Crystal, Symmetry, Theory, Volume [Å³/atom]
DyHI₂, "P6₃/mmc, No. 194", r²SCAN+rVV10, 26.5